We ran r2SCAN on melt-quenched amorphous Al0.47Si0.33Hf0.2O1.77 (remark: a learned potential made the glass) and found that its static dielectric constant is 8.325.

When melt-quenched amorphous Ti0.7Zr0.3O2 is calculated with r2SCAN (remark: a learned potential made the glass), the static dielectric constant is 27.964.

We ran r2SCAN on melt-quenched amorphous S0.3As0.29Ge0.28Se0.13 (remark: a learned potential made the glass) and found that its static dielectric constant is 11.369.

When melt-quenched amorphous silicon magnesium oxynitride (Mg/(Si+Mg) = 0.12, N/(N+O) = 0.87) is calculated with r2SCAN (remark: a learned potential made the glass), the static dielectric constant is 8.402.